DFT results

At the r2SCAN on r2SCAN+rVV10 geometries level, a freestanding (111)-oriented Hf0.5Zr0.5O2 thin film 6 cation layers thick, cut from the ferroelectric orthorhombic Pca2_1 phase (polar axis c, Hf and Zr in alternate planes, with 1 × (OH⁻ added on the positive face and H⁺ added on the negative face), doped with 2 Gd for Hf and 1 O vacancy per 45 Å² cell, dopants in the outermost cation layer at the polarization's negative face) (remark: the same calculation in r2SCAN+rVV10 missed its lab check; includes a lasting rearrangement of the host; the doped film is only metastable with the dopants in the middle) shows a segregation energy (mid-film reference, negative values favorable) of -0.750 eV per Gd.